First-principles data

rhombohedral Ba₇Al(BO₃)₆ (space group R3̄, No. 148)
functional: r2SCAN
field gradient Vzz (Al): -0.02 ×10²¹ V/m²
field gradient Vzz (B): 2.60 ×10²¹ V/m²
field gradient's asymmetry (B): 0.16
quadrupole coupling size (B): 2.55 MHz
highest NQR line (B): 1.28 MHz

tetragonal Li₂FeF₆ (space group P4₂/mnm, No. 136)
functional: r2SCAN+U
field gradient Vzz (Li): -0.081 ×10²¹ V/m²
field gradient's asymmetry (Li): 0.65
quadrupole coupling size (Li): 0.078 MHz
highest NQR line (Li): 0.042 MHz
field gradient Vzz (Fe): -8.31 ×10²¹ V/m²
field gradient's asymmetry (Fe): 0.31

orthorhombic NaAgZnCl₄ (space group Imma, No. 74)
functional: r2SCAN
field gradient Vzz (Zn): -0.074 ×10²¹ V/m²
field gradient's asymmetry (Zn): 0.57
quadrupole coupling size (Zn): 0.219 MHz
highest NQR line (Zn): 0.062 MHz

tetragonal ZrFeSi (space group P4/nmm, No. 129)
functional: r2SCAN
field gradient Vzz (Zr): -1.21 ×10²¹ V/m²
field gradient's asymmetry (Zr): 0.00
quadrupole coupling size (Zr): 5.15 MHz
highest NQR line (Zr): 1.55 MHz
field gradient Vzz (Fe): -0.38 ×10²¹ V/m²
field gradient's asymmetry (Fe): 0.00

orthorhombic ScPd₂Si (space group Pnma, No. 62)
functional: r2SCAN
field gradient Vzz (Sc): 1.70 ×10²¹ V/m²
field gradient's asymmetry (Sc): 0.91
quadrupole coupling size (Sc): 9.04 MHz
highest NQR line (Sc): 1.77 MHz
field gradient Vzz (Pd): -4.35 ×10²¹ V/m²
field gradient's asymmetry (Pd): 0.83

triclinic Ag₃Cr(NH₃)₆(CN)₆·2H₂O (space group P1̄, No. 2)
functional: r2SCAN+rVV10
field gradient Vzz (Cr): -0.95 ×10²¹ V/m²
field gradient's asymmetry (Cr): 0.40
quadrupole coupling size (Cr): 3.46 MHz
highest NQR line (Cr): 1.78 MHz
field gradient Vzz (O): -14.2 ×10²¹ V/m²
field gradient's asymmetry (O): 0.82

Ti3SnB (space group Pm-3m)
functional: r2SCAN
field gradient Vzz (Ti): -12.6 ×10²¹ V/m²
field gradient's asymmetry (Ti): 0.00
quadrupole coupling size (Ti): 75.1 MHz
highest NQR line (Ti): 16.1 MHz
field gradient Vzz (Sn): 0.00 ×10²¹ V/m²
field gradient Vzz (B): 0.00 ×10²¹ V/m²

Cs2NaLi3As2 (space group Pm)
functional: r2SCAN+rVV10
field gradient Vzz (Na): 2.48 ×10²¹ V/m²
field gradient's asymmetry (Na): 0.04
quadrupole coupling size (Na): 6.24 MHz
highest NQR line (Na): 3.12 MHz

hexagonal Ta₅Ge₃C (space group P6₃/mcm, No. 193)
functional: r2SCAN
field gradient Vzz (Ge): 11.0 ×10²¹ V/m²
field gradient's asymmetry (Ge): 0.66
quadrupole coupling size (Ge): 52.3 MHz
highest NQR line (Ge): 8.41 MHz
field gradient Vzz (C): -0.58 ×10²¹ V/m²
field gradient's asymmetry (C): 0.00

tetragonal ordered Mg₀.₅Cd₀.₅O (space group I4̄2d, No. 122)
functional: r2SCAN
field gradient Vzz (O): -3.77 ×10²¹ V/m²
field gradient's asymmetry (O): 0.38
quadrupole coupling size (O): 2.33 MHz
highest NQR line (O): 0.682 MHz

trigonal Ba₂IrIn₆ (space group P3̄m1, No. 164)
functional: r2SCAN
field gradient Vzz (Ba): 0.63 ×10²¹ V/m²
field gradient's asymmetry (Ba): 0.00
quadrupole coupling size (Ba): 3.60 MHz
highest NQR line (Ba): 1.80 MHz
field gradient Vzz (In): -15.8 ×10²¹ V/m²
field gradient's asymmetry (In): 0.10

orthorhombic Ge₂ON₂ (space group Cmc2₁, No. 36)
functional: r2SCAN
field gradient Vzz (Ge): -1.96 ×10²¹ V/m²
field gradient's asymmetry (Ge): 0.92
quadrupole coupling size (Ge): 9.28 MHz
highest NQR line (Ge): 1.44 MHz
field gradient Vzz (O): 12.1 ×10²¹ V/m²
field gradient's asymmetry (O): 0.38